According to rev-vdW-DF2, the reaction RhCl(CO)2* + Si* → Rh(CO)2* + SiCl* on Si-terminated MnP-type RhSi(011) (axes b < a < c) precovered with 12.6 Si per nm² (lateral cell area: 1.58 nm²) (remark: the search may have missed a lower arrangement of the layer) has a length of the breaking Rh-Cl bond in the transition state of 2.85 Å, a chlorine-silicon distance in the activated complex (bond being formed) of 2.35 Å, a magnitude of the imaginary vibrational wavenumber at the saddle point, slab kept rigid of 94 cm-1, a q_Bader(ads) at the TS of -0.64 e and an E_ZPE(TS) − E_ZPE(IS) of -0.01 eV.